{"formula": "Al3B2P3As2", "sg": "No. 160", "case": "-1.5% biaxial strain in the (0001) plane", "xc": "HSE", "volume [Å^3/atom]": 17.3}
{"formula": "Ni7Rh", "sg": "No. 225", "xc": "r²SCAN", "formation energy [eV per atom]": 0.01}
{"formula": "Sn2RhIrMg4", "sg": "No. 187", "xc": "rVV10", "formation energy [eV per atom]": -0.38}
{"formula": "GaKGeSeS3", "sg": "No. 1", "xc": "HSE", "B_0 [GPa]": 23}
{"formula": "K6O2S", "sg": "No. 162", "xc": "mBJ", "calculated band gap [eV]": 4.19}
{"formula": "GeV3C3Sn", "sg": "Amm2", "xc": "HSE", "formation energy [eV per atom]": 0.40}
{"formula": "GaAsO3", "sg": "R3m", "xc": "HSE", "electron effective mass m* [m₀]": 0.36}
{"formula": "WHfSi", "sg": "No. 46", "xc": "r²SCAN", "total EPC strength λ": 0.306, "average distance an electron travels between collisions at room temperature [nm]": 5.475}
{"formula": "Ti3Ta2C2N3", "sg": "No. 156", "case": "on the lattice of Ta2Mo3C2N3", "xc": "PBEsol+DMFT", "maximum long-time d-shell magnetic moment in the paramagnetic phase [μB]": 0.231, "max. d-shell μ_inst [μB]": 1.456, "quasi-particle mass in units of the bare band mass": 1.176}
{"formula": "Ta4C", "sg": "I41/amd", "xc": "PET-OMAD-S (machine-learned potential)", "B_0 [GPa]": 238}
{"formula": "1T-stannic selenide", "case": "+1.5% uniaxial strain along [11-20]", "xc": "rVV10", "softest optical mode frequency at q = 0 (negative if unstable) [cm^-1]": 117.7}
{"formula": "Ba4As2HBr", "sg": "No. 166", "xc": "r²SCAN", "D_calc [g/cm3]": 4.559, "average distance from each atom to its closest neighbor [Å]": 3.251, "unit-cell edge length a [Å]": 4.757, "unit-cell parameter c [Å]": 43.49, "average Ba-site bond length (6 nearest neighbors) [Å]": 3.297}
{"formula": "CoMnZrGe", "sg": "No. 216", "case": "-3% biaxial strain in the (001) plane", "xc": "GGA-PBEsol", "volume [Å^3/atom]": 12.8}
{"formula": "NiZrGeSi", "sg": "No. 31", "xc": "GGA-PBEsol", "ρ(300 K) [μΩ·cm]": 56.2}
{"formula": "Pd3Si2", "sg": "R-3m", "case": "+2.4% biaxial strain in the (0001) plane, other dimensions held", "xc": "HSE", "density of states N(E) averaged over approximately E_F ± 0.2 eV [states/eV per atom]": 0.309, "elastic strain energy [meV per atom]": 14.68, "avg. in-plane stress (+ = tension) [GPa]": 6.445}
{"formula": "Cu3Au-type Pt3Mn", "case": "-1% biaxial strain in the (111) plane", "xc": "MACE-MPA-0 (machine-learned potential)", "remark": "without LO-TO splitting", "highest optical phonon frequency at Γ [cm^-1]": 197}
{"formula": "Rb3BAs2", "sg": "No. 15", "xc": "r²SCAN", "remark": "without LO-TO splitting", "highest optical phonon frequency at Γ [cm^-1]": 993}
{"formula": "Cs3Nb2BiO9", "sg": "P-3m1", "xc": "HSE", "calculated band gap [eV]": 1.70}
{"formula": "AlGa2Ta", "sg": "No. 119", "xc": "GGA-PBEsol", "formation energy [eV per atom]": -0.29}
{"formula": "AuCsO2", "sg": "No. 12", "xc": "HSE", "threshold energy for strong absorption (10 per micrometer) [eV]": 4.278, "reflectance at 589 nm [%]": 11.64, "index of refraction at 589 nm": 2.036, "absorption index k at 589 nm": 0.000, "index of refraction at 193 nm": 1.766}
{"formula": "Zn2Ru2YC", "sg": "No. 123", "xc": "SevenNet-0 (machine-learned potential)", "volume [Å^3/atom]": 15.2}
{"formula": "Fe2Sr3O5", "sg": "No. 71", "case": "at 6 GPa", "xc": "SevenNet-l3i5 (machine-learned potential)", "volume [Å^3/atom]": 14.2}
{"formula": "A15 wolfram", "case": "-0.5% uniaxial strain along [110]", "xc": "HSE", "softest optical mode frequency at q = 0 (negative if unstable) [cm^-1]": 99.76}
{"formula": "Ag2BeSiSe4", "sg": "No. 82", "xc": "HSE", "calculated band gap [eV]": 2.45}